Calculated properties

MgYAl (P-62m), (10-10) surface, 12.6 Å film / DFT-HSE06 (remark: doubtful: it includes the strain energy of another functional's geometry) / γ_surf 1.45 J m-2
Y2Cu2GeSn (P3m1), (11-20) surface, 8.7 Å film / DFT-r2SCAN / γ_surf 1.45 J m-2
(001) Sr2NF surface (#227), thickness t = 5.3 Å / vdW-DF2 (remark: doubtful: it includes the strain energy of another functional's geometry) / γ_surf 0.50 J m-2
niobium tungsten titanium oxide Nb2WTiO8 (#65), (100)-oriented surface, thickness t = 6.8 Å / PET-OMAD-S (machine-learned potential) / γ_surf 0.82 J m-2
(110) ScSbSe surface (#129), thickness t = 5.4 Å / HISS (remark: doubtful: it includes the strain energy of another functional's geometry) / γ_surf 0.46 J m-2
WTiO4 (I41md), (110) surface, 4.7 Å film / DFT-r2SCAN / γ_surf 1.26 J m-2
(001) trirutile MgBi2O6 surface, thickness t = 14.7 Å / DFT-HSE06 / γ_surf 1.54 J m-2
silver indium selenide AgInSe2 (#160), (11-20)-oriented surface, thickness t = 6.5 Å / DFT-PBEsol / γ_surf 0.29 J m-2
Ti3Pd4 intermetallic (#139), (001)-oriented surface, thickness t = 10.2 Å / PET-OMAD-S (machine-learned potential) / γ_surf 2.31 J m-2
rubidium nickel sulfide Rb2NiS2 (#71), (010)-oriented surface, thickness t = 10.7 Å / PET-OMat-S (machine-learned potential) / γ_surf 0.51 J m-2
zirconium gold carbide Zr2AuC (#63), (100)-oriented surface, thickness t = 8.1 Å / DFT-PBEsol / γ_surf 2.32 J m-2
Y2TeSe (P4mm), (110) surface, 14.5 Å film / WC (remark: doubtful: it includes the strain energy of another functional's geometry) / γ_surf 0.47 J m-2
BaCaLa intermetallic (#129), (100)-oriented surface, thickness t = 7.8 Å / PET-OMat-S (machine-learned potential) / γ_surf 0.43 J m-2
(11-20) WTiSi2C4 surface (#156), thickness t = 6.3 Å / DFT-PBEsol / γ_surf 2.25 J m-2
Ti2ZnAl3 intermetallic (#194), (10-10)-oriented surface, thickness t = 13.3 Å / DFT-r2SCAN / γ_surf 1.77 J m-2
Ti8In intermetallic (#139), (100)-oriented surface, thickness t = 8.9 Å / DFT-PBEsol / γ_surf 2.28 J m-2